{"compound": "NbInNi2O6", "space_group": "No. 146", "method": "r2SCAN+U", "magnetic moment per atom [μ_B/atom]": 0.00}